Simulation summary

1. 2H-aluminum nitride, titanium substituting for aluminum (Ti_Al), charge -1, spin 1, about C3v symmetry, nucleus: Ti with 4 N at 2.07 to 2.22 Å, part of the defect and with the most spin: HSE06 hybrid DFT (remark: not checked against measurements) ⁴⁷Ti QCC 3.91 MHz, asymmetry parameter of the electric-field-gradient (EFG) tensor 0.00
2. tetragonal strontium titanate, technetium substituting for titanium (Tc_Ti), charge -1, spin 1, about C2h symmetry, nucleus: Ti with 6 O at 1.92 to 1.99 Å, 3.9 Å from the atom with the most spin, mean of 2 alike: HSE06 hybrid DFT (remark: not checked against measurements; some of the distortion may be the host's own; the sign means little, as η is near 1) ⁴⁷Ti QCC 2.60 MHz, asymmetry parameter of the electric-field-gradient (EFG) tensor 0.93
3. rutile titanium dioxide, tungsten substituting for titanium (W_Ti), charge 0, spin 1, about Cs symmetry, nucleus: Ti with 6 O at 1.99 to 2.06 Å, with the most spin: DD-PBE0 on HSE06 geometries (remark: not checked against measurements) ⁴⁷Ti QCC 21.2 MHz
4. monoclinic zirconia, carbon substituting for oxygen adjacent to titanium substituting for zirconium (C_O–Ti_Zr), charge -1, spin 1/2, on the O site with 4 Zr at a mean 2.21 Å, about C1 symmetry, nucleus: Ti with 6 O at 1.91 to 2.42 Å and 1 C at 1.99 Å, part of the defect, 1.99 Å from the atom with the most spin: PBEsol on HSE06 geometries (remark: not checked against measurements; this charge is never the stable one) ⁴⁷Ti QCC -51.4 MHz
5. polar orthorhombic hafnium oxide (Pca2₁, no. 29), scandium substituting for hafnium adjacent to titanium substituting for hafnium (Sc_Hf–Ti_Hf), charge 0, spin 1/2, about C1 symmetry, nucleus: Ti with 7 O at 1.98 to 2.28 Å, part of the defect, 2.03 Å from the atom with the most spin: PBEsol on HSE06 geometries (remark: not checked against measurements; a lower, rearranged state exists; the electron may be partly the host's own) ⁴⁷Ti QCC 23.8 MHz
6. zircon-type hafnium silicate, lanthanum substituting for hafnium adjacent to titanium substituting for hafnium (La_Hf–Ti_Hf), charge +1, spin 1, about C1 symmetry, nucleus: Ti with 7 O at 1.91 to 2.10 Å, part of the defect, 3.03 Å from the atom with the most spin: PBEsol on HSE06 geometries (remark: not checked against measurements) ⁴⁷Ti QCC -14.3 MHz
7. 4H-silicon carbide (P6₃mc, no. 186), titanium substituting for silicon adjacent to nitrogen at an interstitial site (Ti_Si–Nᵢ), 4H polytype, charge 0, spin 1/2, on the quasi-cubic site of Si, about Cs symmetry, nucleus: Ti with 1 N at 1.92 Å and 4 C at 2.01 to 2.06 Å, part of the defect, 1.92 Å from the atom with the most spin: PBEsol on HSE06 geometries (remark: not checked against measurements) ⁴⁷Ti QCC -47.6 MHz
8. cubic Y2O3 (Ia-3), Ti on Y's site, charge +2, spin 1/2, on the Y site with 6 O at a mean 2.28 Å, about C1 symmetry, nucleus: Ti with 5 O at 1.85 to 2.13 Å, part of the defect, 2.93 Å from the atom with the most spin: r2SCAN on HSE06 geometries (remark: not checked against measurements) ⁴⁷Ti QCC 18.3 MHz